formula & theory & remark & result \\
\hline
O/Ir(111) (100 L O$_{2}$ at 300 K) & kinetic Monte Carlo on the mean of r2SCAN and BEEF-vdW & a bulk oxide is more stable & oxygen coverage 0.53 ML \\
As for Si in the film (site 9, with 7 Ti and 1 Si as neighbours) at a contact of amorphous Ti0.62Si0.38 on Si, sample 1 & HSE06 with spin–orbit coupling & - & segregation energy from the bulk -1.11 eV; shift of the electron barrier -0.08 eV \\
HF + F$_{3}$Si-OCH$_{3}$ reaction & CCSD(T) at the basis limit & - & barrier 0.680 eV; reaction energy -0.235 eV \\
O–Si⁴⁺–O hop of P around site 113 (∠Si–O–Si = 148° and 147°) in a-SiO$_{2}$ with one V$_{O}$ & HSE06 (VASP, on relaxed structures, arrangements: 3) & - & formation energy relative to the atom in crystalline Si 3.20 eV \\
atomic oxygen on the Pd monolayer supported on Rh(111) & the mean of r2SCAN and BEEF-vdW & - & O adsorption energy at 1/4 ML -0.98 eV; O adsorption energy from 1/4 to 1/2 ML -0.26 eV; O adsorption energy from 1/2 to 1 ML 1.03 eV; change in work function at 1/4 ML 0.86 eV; upright O vibration at 1/4 ML 460 cm⁻¹; energy of swapping the top two layers under oxygen -0.15 eV/atom \\
a (10-12) grain boundary in Ru with C in hole 1 & r2SCAN (our DFT code, on a learned potential's structure, mesh ang: 28, transmission mesh ang: 180) & - & specific resistance 0.668 fΩ m² \\
O adsorbed on monolayer Rh on Ir(111) after exposure to 30 L of O$_{2}$ at 200 K & BEEF-vdW (VASP) & - & adsorption energy of the last O atoms -1.34 eV; mean O adsorption energy -1.58 eV \\
Cu Σ13(320) GB with S substituted for Cu at the open site & r2SCAN (our DFT code, on a learned potential's structure) & - & specific resistance 0.726 fΩ m² \\
Σ5(210) grain boundary in copper with oxygen atoms occupying interstices 1, 2 and 3 & DFT (r2SCAN) & - & segregation energy per defect -0.86 eV; excess volume 2.59 Å \\
a Σ17(410) grain boundary in Cu, second form, with its roomy atom taken out & r2SCAN (CP2K, on a learned potential's structure) & - & specific resistance 0.127 fΩ m² \\
As for Si in the film (site 3, with 7 Ti and 2 Si as neighbours) at a contact of amorphous Ti0.50(Si,Ge)0.50 on Si0.5Ge0.5, sample 2 & HSE06 with spin–orbit coupling & - & segregation energy from the bulk -1.05 eV; shift of the electron barrier 0.038 eV \\
σ-bond insertion of SiHCl into Cl$_{2}$HSi–Cl & CCSD(T) (Psi4, basis: def2-TZVPD) & - & binding energy of the complex 13.34 kJ/mol \\
O–Si(IV)–O pathway for silicon migration at the interface between (110) silicon and SiO$_{2}$ at a strain of -0.1% (model A, around site 12, 131° and 129° Si–O–Si angles) & HSE06 (VASP, on a learned potential's structure) & - & formation energy relative to the atom in crystalline Si 3.92 eV \\
S hopping along Si⁴⁺-O-Si⁴⁺ in amorphous SiO2, model A (across 28: Si-O-Si 140°) & HSE06 (CP2K, on relaxed structures, arrangements: 3, test path: True) & - & migration barrier 0.78 eV \\
P-doped Co Σ11(113) GB (tight substitutional site) & DFT (r2SCAN) & - & segregation energy per defect -0.24 eV; boundary energy 0.17 J/m²; excess volume 0.997 Å \\
boron diffusion step along Si⁰–Si¹⁺–O in SiO$_{2}$/Si(001) interface model A (entry 29, d(Si–Si) = 2.37 Å, ∠Si–O–Si = 141°) at strain ε = -1.2% & hybrid DFT (HSE06) & - & formation energy relative to the atom in crystalline Si 2.69 eV; energy change in the hop -0.840 eV; migration barrier 0.25 eV \\